## 4H-SiC [P63mc], Tc on Si's site, 4H polytype, charge 0, spin 1/2, on the quasi-cubic site of Si, about C1 symmetry
DD-PBE0 on HSE06 geometries results
combined contribution of all carbon atoms to the net spin magnetisation: 0.09 electrons
combined contribution of all silicon atoms to the net spin magnetisation: 0.11 electrons
combined contribution of all technetium atoms to the net spin magnetisation: 0.80 electrons

## baddeleyite (ZrO2), defect pair of lanthanum replacing zirconium and carbon replacing oxygen (LaZr–CO), charge 0, spin 1/2, on the O site with 4 Zr at a mean 2.21 Å, about C1 symmetry
r2SCAN on HSE06 geometries results
combined contribution of all carbon atoms to the net spin magnetisation: 0.58 electrons
combined contribution of all lanthanum atoms to the net spin magnetisation: 0.03 electrons
combined contribution of all oxygen atoms to the net spin magnetisation: 0.31 electrons
combined contribution of all zirconium atoms to the net spin magnetisation: 0.09 electrons

## cubic diamond (C), defect pair of substitutional oxygen and substitutional magnesium (OC–MgC), charge -1, spin 1/2, about Cs symmetry
PBEsol on HSE06 geometries results
combined contribution of all carbon atoms to the net spin magnetisation: 0.90 electrons
combined contribution of all magnesium atoms to the net spin magnetisation: 0.01 electrons
combined contribution of all oxygen atoms to the net spin magnetisation: 0.09 electrons

## monoclinic HfO2 [No. 14], defect pair of niobium replacing hafnium and carbon replacing oxygen (NbHf–CO), charge -2, spin 1/2, on the O site with 4 Hf at a mean 2.20 Å, about C1 symmetry
DD-PBE0 on HSE06 geometries results
combined contribution of all carbon atoms to the net spin magnetisation: 0.00 electrons
combined contribution of all hafnium atoms to the net spin magnetisation: 0.07 electrons
combined contribution of all niobium atoms to the net spin magnetisation: 0.74 electrons
combined contribution of all oxygen atoms to the net spin magnetisation: 0.18 electrons